compound; symmetry; method; result
Tc2NiO8; #164; r2SCAN+U; heat of formation -1.55 eV atom⁻¹
MnPbF6; #166; r2SCAN+U; "D_calc 3.28 g/cm^3; formation energy with respect to competing phases 172 meV atom⁻¹"